Computed values

Formula & Symmetry & System & Method & Remark & Binding energy of interstitial sulfur to the vacancy excluding ZPE (positive for attraction) [eV] & Energy released when the vacancy captures an interstitial S atom (positive if exothermic, with r²SCAN zero-point correction) [eV] \\
\hline
PtAl2 & Fm-3m & S trapped at a vacancy of Al, S next to 4 Pt and 6 Al & PBEsol on rescaled r2SCAN geometries & not checked against measurements; the lowest interstitial has a host atom off its site, which may take a high barrier to reach; in the undisturbed crystal it would dissolve less, bind to vacancies much more strongly and perhaps move faster & 0.81 & 0.81 \\